Calculated properties

| compound | symmetry | theory | remark | result | measured |
|---|---|---|---|---|---|
| ZrCl4 | P2/c | PBE+D3(BJ) | - | ε∞ (isotropic average) 3.340 | - |
| CsRbH2 | P4/mmm | PBEsol | - | ε∞ (isotropic average) 3.128; zero-frequency electronic refractive index (directional average) 1.769 | - |
| ilmenite-type lithium metaniobate | - | PBEsol | - | ε∞ (isotropic average) 4.505 | LiNbO3 (R3c): electronic permittivity 4.5 (single crystal, at 1060 nm, square of refractive index at 1.06 um) |
| minrecordite CaZnC2O6 | - | r²SCAN | - | ε∞ (isotropic average) 2.905; zero-frequency electronic refractive index (directional average) 1.704; extraordinary minus ordinary refractive index -0.200 | refractive index 1.75 (minrecordite, at 589 nm, in the basal plane) |
| ordered Cd0.5Zn0.5WO4 | P2 | PBE | - | ε∞ (isotropic average) 5.047 | - |
| Sc2GaIn3N6 | C2/m | PBEsol | - | ε∞ (isotropic average) 9.545; zero-frequency electronic refractive index (directional average) 3.090 | - |
| Sr3CaSe4 | Pm-3m | PBEsol | - | ε∞ (isotropic average) 5.528; zero-frequency electronic refractive index (directional average) 2.351; extraordinary minus ordinary refractive index 0.000 | - |
| ordered Rb0.5K0.5CuO2 | Amm2 | PBEsol | doubtful | ε∞ (isotropic average) 3.950; zero-frequency electronic refractive index (directional average) 1.988 | - |